{"formula": "B2 CuTi", "xc": "LDA", "mean density of states in a window of roughly ±0.2 eV centred on E_F [states/eV per atom]": 1.399, "Fermi-surface average of v_F [10⁵ m/s]": 2.361, "spin polarisation in the vicinity of the Fermi level [%]": 2.46, "maximum local spin moment [μ_B]": 0.441}
{"formula": "Ge₄SSe₂Te", "sg": "P2/m", "case": "at 1.5 GPa", "xc": "PBEsol", "calculated band gap E_g [eV]": 0.00}
{"formula": "GeSiC2", "sg": "P3m1", "xc": "r2SCAN", "mean density of states in a window of roughly ±0.4 eV centred on E_F [states/eV per atom]": 0.148}
{"formula": "WNi₇", "sg": "Fm-3m", "xc": "PBEsol", "remark": "doubtful; without LO-TO splitting", "highest optical phonon frequency at Γ [cm^-1]": 288}